Calculated properties

With HSE06@PBE, we obtain for Mg2PI (R3m, no. 160) (lattice fixed to that of Mg2AsI) a calculated energy gap of 1.84 eV.